First-principles data

Within r2SCAN+rVV10, antipolar orthorhombic (Pbca) Hf0.5Zr0.5O2 with Y on 6.25% of the cation sites and Ta on 6.25% of the cation sites (clamped to the polar phase's (001) plane at +2% biaxial strain, in its own lowest orientation, one quasi-random Hf14Zr14Y2Ta2O64 cell) is found to have an effective number of nearest neighbors of Ta of 6.7, an average bond length l_av of Ta of 2.062 Å, an effective number of nearest neighbors of O of 3.4 and an average bond length l_av of O of 2.150 Å.